HSE06 ΔSCF on r2SCAN+rVV10 geometries predicts that an N atom (bonded to 2 C and Si) of intact adsorbed SiMe2(NMe2)2 on amorphous HfO2 with 6.7 OH per nm² (coverage 0.84 per nm²) (remark: its lab check passed, but had no case like this; one small patch, and a learned potential made the glass) has a BE(N 1s) relative to E_vac of the surface prior to adsorption (single-line experimental calibration) of 403.28 eV.

r2SCAN + T-matrix and Boltzmann transport predicts that Na on Si's site in 4H-SiC (P63mc) (4H polytype, quasi-cubic (k) Si site, neutral, 3 unpaired electrons, 1e20 defects/cm³, averaged over directions) (remark: this method missed its lab check; leaves out scattering by the defect's spin or reorientation; the change in the bonds probably reaches beyond the atoms calculated) has a LTC at 300 K with a 20 nm boundary MFP of 23.5 W/mK, a LTC at 300 K with a 100 nm boundary MFP of 48.0 W/mK and a LTC at 300 K with a 1000 nm boundary MFP of 84.3 W/mK.

HSE06 on r2SCAN geometries gives a Zn atom (neighbours O at 1.95, 2.07 and 2.17 Å; H at 1.65 Å; nearest metal Zn at 2.80 Å; 1.65 Å from the defect) at an O vacancy holding one H (charge 0; as H on metal; the missing O was bonded to 1 In and 3 Zn; nearest metals Zn at 1.9 Å, Zn at 2.0 Å, In at 2.2 Å, Zn at 2.2 Å and Zn at 3.1 Å) in amorphous oxide with a metal composition of In:Ga:Zn = 5:1:6 (remark: a learned potential made the glass; it may ionize in a larger cell; this form is never the stable one in HSE06) a spin-up minus spin-down s-electron count in the atomic PAW sphere of 0.028 electrons, a p spin population ρp inside the atom's PAW sphere of 0.038 electrons and a nd↑ − nd↓ in the atom's PAW sphere of 0.006 electrons.

r2SCAN+rVV10//rev-vdW-DF2 gives the reaction Al(C2H5)3(g) + 1/4 [CuCl]4(g) → Cu(s) + Al(C2H5)2Cl(g) + 1/2 C2H4(g) + 1/2 C2H6(g) (remark: this method missed its lab check, putting depositions too far uphill) an electronic energy of reaction of -1.39 eV, a Gibbs reaction energy at 200 °C, all gases at 1 bar each of -1.83 eV, a Gibbs reaction energy at 300 °C, all gases at 1 bar each of -1.91 eV and a Gibbs reaction energy at 400 °C, all gases at 1 bar each of -2.00 eV.